First-principles data

the Boltzmann equation for a metal (on r2SCAN's electron-phonon coupling, with PBEsol's spin-orbit correction) gives CsAuZn2 in R3m, no. 160 (spin-orbit: if heavy) a phonon-limited resistivity at 300 K in r2SCAN, with any correction for spin-orbit coupling of 24.81 μΩ cm, a phonon-limited resistivity at 300 K along the best direction of 17.16 μΩ cm, a ratio of the highest to the lowest resistivity by direction of 13.50, a mean free path of electrons at 300 K in r2SCAN, with any correction for spin-orbit coupling of 8.2 nm, a Drude lifetime of the electrons at 300 K in r2SCAN, with any correction for spin-orbit coupling of 8.6 fs and a resistivity at 300 K of a square wire 8 nm wide in r2SCAN, with any correction for spin-orbit coupling of 27.9 μΩ cm.
phonons alone in r2SCAN, at 300 K predicts that LiNi3Zn2 in P-3m1, no. 164 (spin-orbit: if heavy) has a phonon-limited resistivity at 300 K in r2SCAN, with any correction for spin-orbit coupling of 5.40 μΩ cm and a mean free path of electrons at 300 K in r2SCAN, with any correction for spin-orbit coupling of 30.9 nm.
phonons alone in r2SCAN, at 300 K gives Nb4As3Se in P-6m2 (spin-orbit: if heavy) a phonon-limited resistivity at 300 K in r2SCAN, with any correction for spin-orbit coupling of 24.59 μΩ cm and a mean free path of electrons at 300 K in r2SCAN, with any correction for spin-orbit coupling of 10.4 nm.
the Boltzmann equation for a metal (on r2SCAN's electron-phonon coupling, with PBEsol's spin-orbit correction) gives LuHf2B2N2 in R-3m, no. 166 (spin-orbit: if heavy) a phonon-limited resistivity at 300 K in r2SCAN, with any correction for spin-orbit coupling of 11.42 μΩ cm, a phonon-limited resistivity at 300 K along the best direction of 9.24 μΩ cm, a ratio of the highest to the lowest resistivity by direction of 2.33, a mean free path of electrons at 300 K in r2SCAN, with any correction for spin-orbit coupling of 16.7 nm, a Drude lifetime of the electrons at 300 K in r2SCAN, with any correction for spin-orbit coupling of 17.3 fs and a resistivity at 300 K of a square wire 8 nm wide in r2SCAN, with any correction for spin-orbit coupling of 26.4 μΩ cm.
phonons alone in r2SCAN, at 300 K gives hexagonal molybdenum phosphide (spin-orbit: if heavy) a phonon-limited resistivity at 300 K in r2SCAN, with any correction for spin-orbit coupling of 11.12 μΩ cm and a mean free path of electrons at 300 K in r2SCAN, with any correction for spin-orbit coupling of 10.7 nm.
the Boltzmann equation for a metal (on r2SCAN's electron-phonon coupling, with PBEsol's spin-orbit correction) predicts that TiWC2 in P63/mmc (spin-orbit: if heavy) has a phonon-limited resistivity at 300 K in r2SCAN, with any correction for spin-orbit coupling of 29.46 μΩ cm, a phonon-limited resistivity at 300 K along the best direction in r2SCAN, with any correction for spin-orbit coupling of 24.69 μΩ cm, a ratio of the highest to the lowest resistivity by direction in r2SCAN, with any correction for spin-orbit coupling of 1.95, a mean free path of electrons at 300 K in r2SCAN, with any correction for spin-orbit coupling of 20.1 nm, a Drude lifetime of the electrons at 300 K in r2SCAN, with any correction for spin-orbit coupling of 43.7 fs and a resistivity at 300 K of a square wire 8 nm wide in r2SCAN, with any correction for spin-orbit coupling of 66.2 μΩ cm.
the Boltzmann equation for a metal (on r2SCAN's electron-phonon coupling, with PBEsol's spin-orbit correction) predicts that Ti4RuOs3 in Im-3m (spin-orbit: if heavy) has a phonon-limited resistivity at 300 K in r2SCAN, with any correction for spin-orbit coupling of 5.45 μΩ cm, a phonon-limited resistivity at 300 K along the best direction in r2SCAN, with any correction for spin-orbit coupling of 5.45 μΩ cm, a ratio of the highest to the lowest resistivity by direction in r2SCAN, with any correction for spin-orbit coupling of 1.00, a mean free path of electrons at 300 K in r2SCAN, with any correction for spin-orbit coupling of 47.4 nm, a Drude lifetime of the electrons at 300 K of 56.2 fs and a resistivity at 300 K of a square wire 8 nm wide in r2SCAN, with any correction for spin-orbit coupling of 36.5 μΩ cm.
phonons alone in r2SCAN, at 300 K gives ScCu2Al in Fm-3m, no. 225 (spin-orbit: if heavy) a phonon-limited resistivity at 300 K in r2SCAN, with any correction for spin-orbit coupling of 13.41 μΩ cm and a mean free path of electrons at 300 K in r2SCAN, with any correction for spin-orbit coupling of 10.2 nm.
the Boltzmann equation for a metal (on r2SCAN's electron-phonon coupling, with PBEsol's spin-orbit correction) predicts that ScHfN2 in R-3m, no. 166 (spin-orbit: if heavy) has a phonon-limited resistivity at 300 K in r2SCAN, with any correction for spin-orbit coupling of 11.17 μΩ cm, a phonon-limited resistivity at 300 K along the best direction in r2SCAN, with any correction for spin-orbit coupling of 11.06 μΩ cm, a ratio of the highest to the lowest resistivity by direction in r2SCAN, with any correction for spin-orbit coupling of 1.01, a mean free path of electrons at 300 K in r2SCAN, with any correction for spin-orbit coupling of 9.7 nm, a Drude lifetime of the electrons at 300 K in r2SCAN, with any correction for spin-orbit coupling of 9.6 fs and a resistivity at 300 K of a square wire 8 nm wide in r2SCAN, with any correction for spin-orbit coupling of 25.1 μΩ cm.
phonons alone in r2SCAN, at 300 K predicts that SrC3Cl in P21/m, no. 11 (spin-orbit: if heavy) has a phonon-limited resistivity at 300 K in r2SCAN, with any correction for spin-orbit coupling of 13.28 μΩ cm and a mean free path of electrons at 300 K in r2SCAN, with any correction for spin-orbit coupling of 21.7 nm.
phonons alone in r2SCAN, at 300 K predicts that BaCuZn12 in Fm-3c (spin-orbit: if heavy) has a phonon-limited resistivity at 300 K in r2SCAN, with any correction for spin-orbit coupling of 24.29 μΩ cm and a mean free path of electrons at 300 K in r2SCAN, with any correction for spin-orbit coupling of 11.5 nm.
the Boltzmann equation for a metal (on r2SCAN's electron-phonon coupling, with PBEsol's spin-orbit correction) gives PdPtCu6 in Fm-3m, no. 225 (spin-orbit: if heavy) a phonon-limited resistivity at 300 K in r2SCAN, with any correction for spin-orbit coupling of 4.20 μΩ cm, a phonon-limited resistivity at 300 K along the best direction in r2SCAN, with any correction for spin-orbit coupling of 4.20 μΩ cm, a ratio of the highest to the lowest resistivity by direction in r2SCAN, with any correction for spin-orbit coupling of 1.00, a mean free path of electrons at 300 K in r2SCAN, with any correction for spin-orbit coupling of 25.6 nm, a Drude lifetime of the electrons at 300 K of 30.5 fs and a resistivity at 300 K of a square wire 8 nm wide in r2SCAN, with any correction for spin-orbit coupling of 15.0 μΩ cm.
phonons alone in r2SCAN, at 300 K gives LiSc2Al5 in I4/mmm (spin-orbit: if heavy) a phonon-limited resistivity at 300 K in r2SCAN, with any correction for spin-orbit coupling of 12.56 μΩ cm and a mean free path of electrons at 300 K in r2SCAN, with any correction for spin-orbit coupling of 13.4 nm.
the Boltzmann equation for a metal (on r2SCAN's electron-phonon coupling, with PBEsol's spin-orbit correction) gives TaSiAs in P4/nmm, no. 129 (spin-orbit: if heavy) a phonon-limited resistivity at 300 K in r2SCAN, with any correction for spin-orbit coupling of 61.22 μΩ cm, a phonon-limited resistivity at 300 K along the best direction of 58.83 μΩ cm, a ratio of the highest to the lowest resistivity by direction of 1.13, a mean free path of electrons at 300 K in r2SCAN, with any correction for spin-orbit coupling of 7.3 nm, a Drude lifetime of the electrons at 300 K in r2SCAN, with any correction for spin-orbit coupling of 16.1 fs and a resistivity at 300 K of a square wire 8 nm wide in r2SCAN, with any correction for spin-orbit coupling of 108.9 μΩ cm.
phonons alone in r2SCAN, at 300 K predicts that Sc3NiAl3Ge2 in P-62m, no. 189 (spin-orbit: if heavy) has a phonon-limited resistivity at 300 K in r2SCAN, with any correction for spin-orbit coupling of 34.26 μΩ cm and a mean free path of electrons at 300 K in r2SCAN, with any correction for spin-orbit coupling of 6.9 nm.
phonons alone in r2SCAN, at 300 K gives MgTi3N4 in R-3m, no. 166 (spin-orbit: if heavy) a phonon-limited resistivity at 300 K in r2SCAN, with any correction for spin-orbit coupling of 65.50 μΩ cm and a mean free path of electrons at 300 K in r2SCAN, with any correction for spin-orbit coupling of 3.0 nm.
phonons alone in r2SCAN, at 300 K gives ThCr2Si2-type ScCo2Si2 (spin-orbit: if heavy) a phonon-limited resistivity at 300 K in r2SCAN, with any correction for spin-orbit coupling of 13.79 μΩ cm and a mean free path of electrons at 300 K in r2SCAN, with any correction for spin-orbit coupling of 11.1 nm.
the Boltzmann equation for a metal (on r2SCAN's electron-phonon coupling, with PBEsol's spin-orbit correction) predicts that TaSiTe in P4/nmm, no. 129 (spin-orbit: if heavy) has a phonon-limited resistivity at 300 K in r2SCAN, with any correction for spin-orbit coupling of 38.88 μΩ cm, a phonon-limited resistivity at 300 K along the best direction of 28.13 μΩ cm, a ratio of the highest to the lowest resistivity by direction of 5.85, a mean free path of electrons at 300 K in r2SCAN, with any correction for spin-orbit coupling of 6.5 nm, a Drude lifetime of the electrons at 300 K in r2SCAN, with any correction for spin-orbit coupling of 12.8 fs and a resistivity at 300 K of a square wire 8 nm wide in r2SCAN, with any correction for spin-orbit coupling of 45.0 μΩ cm.
phonons alone in r2SCAN, at 300 K predicts that Ti2GeSi3 in C2, no. 5 (spin-orbit: if heavy) has a phonon-limited resistivity at 300 K in r2SCAN, with any correction for spin-orbit coupling of 12.38 μΩ cm and a mean free path of electrons at 300 K in r2SCAN, with any correction for spin-orbit coupling of 11.3 nm.
the Boltzmann equation for a metal (on r2SCAN's electron-phonon coupling, with PBEsol's spin-orbit correction) predicts that TiWN2 in P-6m2, no. 187 (spin-orbit: if heavy) has a phonon-limited resistivity at 300 K in r2SCAN, with any correction for spin-orbit coupling of 34.63 μΩ cm, a phonon-limited resistivity at 300 K along the best direction in r2SCAN, with any correction for spin-orbit coupling of 28.39 μΩ cm, a ratio of the highest to the lowest resistivity by direction in r2SCAN, with any correction for spin-orbit coupling of 2.18, a mean free path of electrons at 300 K in r2SCAN, with any correction for spin-orbit coupling of 19.1 nm, a Drude lifetime of the electrons at 300 K of 55.9 fs and a resistivity at 300 K of a square wire 8 nm wide in r2SCAN, with any correction for spin-orbit coupling of 78.0 μΩ cm.
the Boltzmann equation for a metal (on r2SCAN's electron-phonon coupling, with PBEsol's spin-orbit correction) predicts that KAg3Au2 in P6/mmm, no. 191 (spin-orbit: if heavy) has a phonon-limited resistivity at 300 K in r2SCAN, with any correction for spin-orbit coupling of 8.82 μΩ cm, a phonon-limited resistivity at 300 K along the best direction in r2SCAN, with any correction for spin-orbit coupling of 4.85 μΩ cm, a ratio of the highest to the lowest resistivity by direction in r2SCAN, with any correction for spin-orbit coupling of 3.07, a mean free path of electrons at 300 K in r2SCAN, with any correction for spin-orbit coupling of 18.3 nm, a Drude lifetime of the electrons at 300 K of 16.2 fs and a resistivity at 300 K of a square wire 8 nm wide in r2SCAN, with any correction for spin-orbit coupling of 14.0 μΩ cm.
phonons alone in r2SCAN, at 300 K gives Mg2InB2 in P63/mmc, no. 194 (spin-orbit: if heavy) a phonon-limited resistivity at 300 K in r2SCAN, with any correction for spin-orbit coupling of 10.70 μΩ cm and a mean free path of electrons at 300 K in r2SCAN, with any correction for spin-orbit coupling of 14.9 nm.
the Boltzmann equation for a metal (on r2SCAN's electron-phonon coupling, with PBEsol's spin-orbit correction) predicts that Lu3SiSe2 in P-3m1, no. 164 (spin-orbit: if heavy) has a phonon-limited resistivity at 300 K in r2SCAN, with any correction for spin-orbit coupling of 24.68 μΩ cm, a phonon-limited resistivity at 300 K along the best direction in r2SCAN, with any correction for spin-orbit coupling of 23.70 μΩ cm, a ratio of the highest to the lowest resistivity by direction in r2SCAN, with any correction for spin-orbit coupling of 1.06, a mean free path of electrons at 300 K in r2SCAN, with any correction for spin-orbit coupling of 8.5 nm, a Drude lifetime of the electrons at 300 K of 10.4 fs and a resistivity at 300 K of a square wire 8 nm wide in r2SCAN, with any correction for spin-orbit coupling of 52.1 μΩ cm.
phonons alone in r2SCAN, at 300 K predicts that NiZnAl4 in P4/mmm (spin-orbit: if heavy) has a phonon-limited resistivity at 300 K in r2SCAN, with any correction for spin-orbit coupling of 5.65 μΩ cm and a mean free path of electrons at 300 K in r2SCAN, with any correction for spin-orbit coupling of 19.8 nm.